DFT results

Calculations on Cl5 I1 Na6 [No. 12] with r2SCAN+rVV10 yield an electron mass (at 7° from the normal to the ab plane) of 0.38 m_e and an electron mass (across that direction) of 0.39 m_e.